Computed values

At the BEEF-vdW on rescaled rev-vdW-DF2 geometries level, the boron atom adsorbed on the Al/Sc termination of Al3Sc(111) (1.1 × 10¹⁴ B atoms/cm², lowest-energy position) (remark: the same calculation in rev-vdW-DF2 missed its lab check on pure metals) shows an adsorption energy (B taken from gaseous BH3 minus 3/2 H2, negative if exothermic) of -0.20 eV. At the rev-vdW-DF2 level, the nitrogen atom adsorbed on the Ni/Si termination of NiSi(111) (axes b < a < c, 1.3 N atoms/nm², most stable site) (remark: this method missed its lab check on pure metals) shows an adsorption energy (N taken from gaseous NH3 minus 3/2 H2, negative if exothermic) of 0.13 eV.